Computed values

We ran DFT (PBEsol) on the Zn/GaP(110) interface with its 2-plane Si interlayer terminated by As on the Zn side and found that its log10 of the density of states at midgap is 13.61 per eV and cm² and its interfacial work of separation is 0.972 J/m².